Computed values

DFT-PBEsol run on amorphous Ru60Ta15N25 (a-Ru60Ta15N25), liquid-quenched (remark: its elements have begun to separate, so it may depend on the cell's size; a learned potential made the glass) finished: mass density = 12.0 g cm⁻³
B3LYP-D4/C-PCM run on third transition state in the aqueous cleavage of the Si-B bond of SiF3-BH3⁻ (a cluster model of boron-doped silicon) by water, 3 further explicit waters, in pure water, associative path; at this point: Si-B breaks finished: length of the Si–B bond to the leaving group = 2.498 Å, modulus of the imaginary frequency ω_i = 122 cm^-1
LAK on r2SCAN geometries run on a-In2O3, O atom (bonded to 4 In; 3.07 Å from the defect) at interstitial H (charge -1; as H on metal; nearest metals In at 2.0 Å, In at 2.1 Å, In at 2.4 Å, In at 2.8 Å and In at 3.3 Å) (remark: such values missed their lab check; a learned potential made the glass; usually not the lowest form at this charge) finished: ¹⁷O quadrupole coupling constant (C_Q) = -1.67 MHz
r2SCAN+rVV10//rev-vdW-DF2 run on HfH(NH2)Cl2* → HfHCl2* + NH2* on Hf/N-terminated HfN(100) (remark: this method puts whole depositions too far uphill) finished: Δ_rE for separately adsorbed species = 1.21 eV
ωB97M-V//r2SCAN+rVV10 run on fivefold-coordinated site on ScF3(100), ligand transfer F* + Ga(CH3)3 → CH3* + GaF(CH3)2, which hands CH3 to a top Sc atom (originally bonded to 5 F), 1.62 nm^2 surface supercell (remark: not checked against measurements) finished: pre-reaction adsorption energy, negative for a bound state = -1.37 eV, E_rxn, isolated reactants to isolated products = 1.41 eV, ΔE_rxn (separated reactants → adsorbed products, before desorption) = -0.45 eV, E_des of the gaseous product = 1.87 eV
r2SCAN+rVV10 run on a-SiO2 (1 OH per 6 Si, Si36O75H6 supercell), reaction Si-O + HBr → Si-Br + H-O of one molecule with one Si-O bond, one representative site, d(Si–O) = 1.59 Å, ∠Si–O–Si = 172°, attacked Si bound to 4 O, leaving O to 2 Si (remark: the glass is a bond-switching model; the attacked bond doesn't fully break) finished: ZPE correction to the reaction energy (from the gas-phase molecule and pristine glass) = 0.15 eV
HSE06 on r2SCAN+rVV10 geometries run on wurtzite GaN with Mg on 12.5% of the cation sites and Ge on 12.5% of the cation sites, stress-free, one quasi-random Ga36Mg6Ge6N48 cell, uniform polarization reversal through the layered hexagonal structure (remark: not checked against measurements) finished: polarisation switching barrier = 419.5 meV per formula unit
DFT-PBEsol run on NbP (I41md), NbAs-type structure, in tension along [001], other stresses relaxed finished: true tensile stress σ at ε = 1% = 2.11 GPa, true tensile stress σ at ε = 2.5% = 5.07 GPa, true tensile stress σ at ε = 5% = 9.63 GPa, true tensile stress σ at ε = 7.5% = 13.7 GPa, true tensile stress σ at ε = 10% = 17.3 GPa, true tensile stress σ at ε = 12.5% = 20.6 GPa
LAK on r2SCAN geometries run on amorphous InGaO_x (In/Ga = 1/2), Ga atom (bonded to 5 O at 1.90 to 1.97 Å), pristine structure from quench run 8 (remark: such values missed their lab check; a learned potential made the glass) finished: C_Q(⁷¹Ga) = 15.0 MHz
HSE06 on r2SCAN geometries run on amorphous GaZnO_x (Ga/Zn = 2/1), Zn atom (bonded to 4 O; 2.63 Å from the defect) at an O vacancy with one H 3.5 Å away (charge -1; as H on metal; the missing O was bonded to 2 Ga and 1 Zn; the metals nearest to the vacant site are Ga at 1.3 Å, Ga at 1.8 Å, Zn at 2.1 Å, Ga at 3.2 Å and Ga at 3.5 Å) (remark: such values missed their lab check; a learned potential made the glass; metals trap two of the electrons) finished: QCC C_Q for Zn-67 = 28.6 MHz
DFT-HSE06 run on interstitial H near the interface of amorphous La2O3 on amorphous SiO2, 3.0 Å into the amorphous La2O3 from interface 2, bonded to 1 La + 1 O at charge +1, bonded to 3 La at charge -1 (remark: one site in one model; a metastable level; the H stays a proton, with its electrons on the stack's own atoms; not converged with the cell's size; its depth differs with its charge; this method missed its lab check) finished: thermodynamic transition level ε(0/-1) relative to the valence band maximum of amorphous La2O3 = 1.58 eV, conduction band minimum of amorphous La2O3 minus the (0/-1) charge transition level = 3.15 eV, thermodynamic transition level ε(0/-1) relative to the valence band maximum of amorphous SiO2 = 3.69 eV, conduction band minimum of amorphous SiO2 minus the (0/-1) charge transition level = 3.78 eV
binary-encounter-Bethe (BEB) theory on G0W0 levels//ωB97X-D3(BJ) run on gaseous HfCp, name: (cyclopentadienyl)hafnium (remark: not checked against measurements) finished: total EI cross section (50 eV) = 18.7 Å², total EI cross section (70 eV) = 18.8 Å², total EI cross section (100 eV) = 17.6 Å², total EI cross section (200 eV) = 13.4 Å², total EI cross section (500 eV) = 7.66 Å², total EI cross section (1000 eV) = 4.60 Å²
rev-vdW-DF2 run on α-cristobalite SiO2(101) surface with 4.9 single silanol groups per nm², band of the Ru-O stretch of O bonded to C and Ru (mixed with the skeletal bend at Ru bonded to four O; one mode per cell) at the reacting site after the step O-Ru(C5H5)* + HCOOH → O-Ru(O2CH)* + CpH (earlier: RuCp2 binds at O-H and loses Cp as CpH), supercell cross-section 1.6 nm² (remark: not checked against measurements; the product may have lower forms; less sure, as it couples to atoms that were held) finished: surface-normal component of the infrared intensity per cell = 15 km/mol
r2SCAN on r2SCAN+rVV10 geometries run on fluorinated monoclinic HfO2(001) with 7.6 × 10¹⁴ bridging F atoms/cm², F atom (bonded to C, and to Hf of the surface) of intact adsorbed CF4, at a coverage of 0.95/nm² (remark: one of several forms of this termination; the surface is metastable, as it has a lower form) finished: ground-state Bader charge of F = -0.67 e, Bader atomic charge q(F) in the core-hole final state, hole charge counted = 0.06 e, adsorbate Bader electron gain in the core-hole state (overstates charge transfer) = 0.06
DD-RSH-CAM run on YAG (Y3Al5O12) (Ia-3d), Cr on Al's site, on the 16a site with 6 O neighbours at a mean 1.92 Å finished: d_min(Cr–O), q = -1 = 2.04 Å, magnitude of the Cr displacement from its lattice site for defect charge -1 = 0.00 Å
PBEsol on HSE06 geometries run on corundum (Al2O3), substitutional N on the O site paired with substitutional Si on the Al site (N_O–Si_Al), charge +1, spin 1/2, about C1 symmetry, nucleus: N with 1 Si at 1.80 Å and 3 Al at 1.93 to 2.16 Å, part of the defect and with the most spin finished: ¹⁴N isotropic hyperfine coupling constant = 17.8 MHz, dipolar hyperfine coupling T of ¹⁴N (A∥ = A_iso + 2T) = 34.7 MHz, quadrupolar coupling constant C_Q for nitrogen-14 = 5.05 MHz, local spin population from Voronoi analysis = 0.733 electrons
LAK on r2SCAN geometries run on amorphous oxide with a metal composition of In:Ga:Zn = 10:1:1, O atom (bonded to 3 In; 2.73 Å from the defect) at an O vacancy (charge +2; the missing O was bonded to 2 In and 1 Zn; nearest metals In at 2.4 Å, Zn at 2.5 Å, In at 2.6 Å, In at 3.3 Å and In at 3.6 Å) (remark: such values missed their lab check; a learned potential made the glass; the structure isn't a minimum in HSE06; includes a lasting rearrangement of the glass) finished: ¹⁷O quadrupole coupling constant (C_Q) = 4.70 MHz
binary-encounter-Bethe (BEB) theory on G0W0 levels//ωB97X-D3(BJ) run on gaseous [ZnBr2]2, name: zinc dibromide dimer (remark: not checked against measurements) finished: position of the maximum in the electron ionisation cross-section = 70 eV
LC-ωPBE-D3(BJ)/SMD//B3LYP-D4 run on peracetic acid (PAA) oxidation of the Si–Si bond of the Si model cluster Si(OH)3–SiF3 in aqueous solution, stepwise oxidation mechanism, 3 additional explicit waters, etchant concentration 1 mol/L (remark: this method missed its lab check) finished: free energy of the pre-reaction complex with respect to the isolated reactants at 25 °C = 12.6 kJ mol⁻¹, Gibbs free energy of the first transition state (Si-O bond formation and H transfer) relative to the separated reactants at 25 °C = 25.4 kJ mol⁻¹, G_rel (intermediate, scissile bond intact, 25 °C, zero at separated reactants) = 13.0 kJ mol⁻¹, ΔG(TS2) vs. separated reactants (Si–O formation, Si–Si and O–O scission, H transfer, 25 °C) = 49.4 kJ mol⁻¹, G(product complex) − G(separated reactants) at 25 °C = -566.6 kJ mol⁻¹
DFT-r2SCAN run on zinc-blende GaAs (No. 216), antisite As on the Ga sublattice paired with substitutional B on the Ga site (As_Ga–B_Ga), defect charge of 0 finished: Bader charge on a single As atom at 1.2 Å from the defect centre = -0.46 e, Bader charge on a single As atom at 2.1 Å from the defect centre = 0.21 e, Bader charge on a single As atom at 2.9 Å from the defect centre = -0.54 e, Bader charge on a single As atom at 3.0 Å from the defect centre = -0.53 e, average partial charge from Bader analysis of 2 arsenic atoms 3.3 Å away from the defect center = -0.52 e, average partial charge from Bader analysis of 2 gallium atoms 3.3 Å away from the defect center = 0.66 e
DFT-r2SCAN run on Al3Sc (Pm-3m), Os on Sc's site, rich limits set by the pure elements or spontaneous vacancies, ignoring other compounds (remark: not checked against measurements) finished: solution energy of Os under Al-rich conditions, relative to bulk Os = 0.40 eV, solution energy of Os under Sc-rich conditions, relative to bulk Os = 2.36 eV
LAK on r2SCAN geometries run on amorphous In-Zn oxide (In:Zn = 1:5), Zn atom (neighbours O at 1.87, 2.00 and 2.01 Å; nearest metal In at 2.86 Å; 2.04 Å from the defect) at an O vacancy with one H 3.3 Å away (charge 0; as H on metal; the missing O was bonded to 4 Zn; the metals nearest to the vacant site are In at 1.8 Å, Zn at 2.0 Å, Zn at 2.1 Å, In at 2.5 Å and Zn at 3.4 Å) (remark: not checked against measurements; a learned potential made the glass; it may ionize in a larger cell; the isotropic part lacks core polarization; this form is never the stable one in HSE06) finished: A_iso(⁶⁷Zn) = 207 MHz, ⁶⁷Zn HFC tensor principal value of least magnitude = 197 MHz, intermediate-magnitude principal value of the ⁶⁷Zn hyperfine tensor = 198 MHz, ⁶⁷Zn hyperfine principal value (largest in magnitude) = 227 MHz
HISS run on three-coordinate Al bonded to three Si atoms in place of a dangling-bond C near the boundary between SiO2 and the ±(0001) faces of 4H-SiC, at a depth of 0.9 Å in 4H-SiC, measured from interface 2 between its C face (000-1) and SiO2 (remark: one site in one model; a metastable level in HSE06; includes a wider rearrangement of the stack; its depth differs with its charge; the same calculation in HSE06 missed its lab check) finished: trap energy E_T − E_V for the +4/+3 transition, with E_V of 4H-SiC = 1.01 eV, trap energy E_T − E_V for the +3/+2 transition, with E_V of 4H-SiC = 0.89 eV
rev-vdW-DF2 run on upward diffusion of subsurface boron at the Si/Ti-terminated (0001) facet of Ti5Si3, 2.1 boron atoms per square nanometer, reaching the best surface site from the best buried site no deeper than 2.15 Å (remark: not checked against measurements) finished: overall energy barrier without zero-point correction = 2.48 eV, ZPE(TS) − ZPE(IS) = -0.02 eV, attempt frequency at 300 °C = 7.9e+12 s⁻¹